SevenNet-l3i5+D3(BJ) (machine-learned potential) predicts that Cs2NaAuO (P4/mmm) has a formation energy of -0.7 eV/atom.

MACE-MPA-0 (machine-learned potential) predicts that Mn₅Rh (P6̄2m) has a formation energy of -0.1 eV/atom.

DFT (PBEsol) gives Mg3CdTeS3 (R3m) a formation energy of -1.1 eV/atom.

DFT (LDA) gives Sc3InBN5 (Imm2) (remark: doubtful: it includes the strain energy of another functional's geometry) a formation energy of -1.0 eV/atom.

SevenNet-0 (machine-learned potential) gives Mg2Cd2HgSe5 (Imm2) a formation energy of -0.8 eV/atom.

hybrid DFT (HSE06) predicts that TiIrAgAl6 (P4mm) (remark: doubtful: it includes the strain energy of another functional's geometry) has a formation energy of -0.2 eV/atom.

DFT (LDA) gives Ba₃SrGa₄Si₄ (P6̄m2) (remark: doubtful: it includes the strain energy of another functional's geometry) a formation energy of -0.6 eV/atom.

DFT (LDA) gives Na2PbSnCl6 (R3) a formation energy of -1.5 eV/atom.

hybrid DFT (HSE06) gives Ru₄RhPt (P6̄m2) (remark: doubtful: it includes the strain energy of another functional's geometry) a formation energy of 0.0 eV/atom.

rSCAN predicts that NaLi2LaBi2 (P-3m1) has a formation energy of -0.9 eV/atom.

DFT (LDA) gives ScIn₂AlN₄ (Cmmm) (remark: doubtful: it includes the strain energy of another functional's geometry) a formation energy of -1.0 eV/atom.

hybrid DFT (HSE06) predicts that MgNiO2 (P4/mmm) has a formation energy of -2.1 eV/atom.

DFT (LDA) predicts that Hg₂SSe (I4̄2d) (remark: doubtful: it includes the strain energy of another functional's geometry) has a formation energy of -0.2 eV/atom.

PET-OMAD-S (machine-learned potential) predicts that AgAuSn (R3̄m) has a formation energy of -0.1 eV/atom.

LAK predicts that Al₃AsSb₂ (Imm2) (remark: doubtful: it includes the strain energy of another functional's geometry) has a formation energy of -0.3 eV/atom.

hybrid DFT (HSE06) predicts that Mo₃NbN₄ (I4/mmm) has a formation energy of -0.2 eV/atom.